Simulation summary

According to PBEsol, Pd2HfMg (Cmmm) has a volume of 17.1 Å³/atom. At the r2SCAN level, V2Nb (Fd-3m) shows a volume of 15.1 Å³/atom. At the LDA level, Ag2CdGeTe4 (I-42m) shows a volume of 30.2 Å³/atom. According to PBEsol, CeNaS2 (R-3m) has a volume of 23.7 Å³/atom.